HSE gives TaW3Mo4Ru4Pt4 [Immm] a volume of 14.8 Å³/atom. GGA-PBEsol predicts that a (010)-oriented surface of Cs2NaVO4 [P21/m] (9.2 Å film) has an electron affinity of 1.71 eV.